DFT (PBEsol) predicts that MgRh5 in R32 (at 6 GPa) has a density of electronic states g(E) within roughly 0.2 eV on either side of the Fermi level of 1.372 states/eV per atom.
hybrid DFT (HSE06) predicts that KNa2YCl6 in R3 has a computed minimum direct band gap of 6.960 eV.
DFT (PBEsol) gives CrNi5 in P4/mmm a density of electronic states g(E) within roughly 0.2 eV on either side of the Fermi level of 1.529 states/eV per atom, an electron spin polarization in an energy window around E_F of -48.52 %, a G_Hill of 108.9 GPa, an isotropic Young's modulus in the Voigt–Reuss–Hill (VRH) scheme of 283.8 GPa, an elastic constant C11 of 427.0 GPa and an elastic constant C12 of 98.38 GPa.
vdW-DF3-opt2 gives Ga4PAsSb2 in Pmm2 (+1.5% uniaxial strain along [010]) a minimum optical phonon frequency ω_min at the Γ point (imaginary modes negative) of 56.02 cm^-1.
HSE12 gives LiTi2C in R3m a computed band gap of 0.00 eV.
HSE12s predicts that Zr6C2B in P-31m has a computed band gap of 0.00 eV.
AM05 gives Ni3Sn in I4/mmm a density of electronic states g(E) within roughly 0.4 eV on either side of the Fermi level of 0.905 states/eV per atom.
DFT (PBEsol) predicts that RbPtH2 in Cmcm has a bulk modulus K of 21 GPa.